{"compound": "InGeTe3", "space_group": "P21/m", "system": "(010) facet, t_film = 10.6 Å", "method": "LDA", "surface formation energy [J/m²]": 0.44}
{"compound": "W2MoN3", "space_group": "P1", "system": "neutral Mo vacancy, 36-atom cell", "method": "r²SCAN", "avg. 1NN radial relaxation around the defect (+ outward, − inward) [Å]": 0.032, "displacement d_max of the most displaced host atom [Å]": 0.105}
{"compound": "Fe2GaAl", "space_group": "Fm-3m", "system": "neutral Fe vacancy, 32-atom cell", "method": "HLE17", "mean density of states in a window of roughly ±0.4 eV centred on EF [states/eV per atom]": 0.741, "near-EF spin polarization [%]": -55.97, "net spin magnetic moment per cell [Bohr magnetons]": 29.05, "maximum local spin moment [Bohr magnetons]": 2.211}
{"compound": "Au2SnBi", "space_group": "P-6m2", "system": "point defect Si_Bi, 1/8 substitution", "method": "r2SCAN+SOC", "mean density of states in a window of roughly ±0.4 eV centred on EF [states/eV per atom]": 0.395}